DFT results

CsTa14W20Sb4 [P4/mmm]; r2SCAN meta-GGA; formation energy -0.10 eV per atom
RbNa2LiSc4O8 [R-3m]; HSE06 hybrid DFT; computed band gap 5.11 eV
CsLi2ScO3 [Ama2]; r2SCAN meta-GGA; density 3.80 g/cm³; energy above competing phases 97 meV/atom; cohesive energy 4.78 eV/atom
chalcopyrite AgAlS2, Mg atom occupying an Al lattice site (Mg_Al); r2SCAN+rVV10, against HSE06's band edges; defect's donor level, below the conduction-band bottom 3.16 eV; defect's acceptor level, above the valence-band top 0.26 eV; defect's deepest level, from the nearer band edge 0.26 eV